Calculated properties

Na2AgPbCl6 in #146 by MS-B86bl -> electronic DOS in a window of about ±0.4 eV centered on the Fermi energy 0.274 states/eV per atom